Simulation summary

- LiAlO2 (lithium metaaluminate) (C2/m): r²SCAN shear modulus of elasticity 136.8 GPa, Young's modulus E 324 GPa
- Ni4Sc3Si4 (Immm): GGA-PBE shear modulus of elasticity 91 GPa, Young's modulus E 226 GPa
- Ni2SbTe2 (P63/mmc): r²SCAN shear modulus of elasticity 18 GPa, Young's modulus E 48 GPa
- BeC2ReW (R-3m): r²SCAN shear modulus of elasticity 269 GPa, Young's modulus E 644 GPa
- CuIn5Se8 (P-42m): r2SCAN+rVV10 shear modulus of elasticity 18 GPa, Young's modulus E 47 GPa
- LaRh2Sn (Cmcm): GGA-PBE shear modulus of elasticity 24.7 GPa, Young's modulus E 69 GPa
- Li2SrPb (Fm-3m): r2SCAN+rVV10 shear modulus of elasticity 22 GPa, Young's modulus E 53.3 GPa
- Cl6NiPt (R-3): r2SCAN+rVV10 shear modulus of elasticity 30 GPa, Young's modulus E 76 GPa
- RbIn3Te4 (P4/mcc): r2SCAN+rVV10 shear modulus of elasticity 14.8 GPa, Young's modulus E 36.7 GPa
- CuGaNiSc (F-43m): GGA-PBE shear modulus of elasticity 33 GPa, Young's modulus E 92 GPa
- OsSiSr (P4/nmm): r²SCAN shear modulus of elasticity 31 GPa, Young's modulus E 70 GPa
- Be3MoN3 (P63/mmc): r²SCAN shear modulus of elasticity 192 GPa, Young's modulus E 464 GPa
- Yb3PbB (Pm-3m): r²SCAN shear modulus of elasticity 32.7 GPa, Young's modulus E 80 GPa
- EuOs4B4 (P42/n): GGA-PBE shear modulus of elasticity 103 GPa, Young's modulus E 271 GPa
- NbVF6 (Fm-3m): GGA-PBE shear modulus of elasticity 29 GPa, Young's modulus E 79 GPa
- trirutile lithium hexafluorogermanate: r²SCAN shear modulus of elasticity 35.1 GPa, Young's modulus E 88 GPa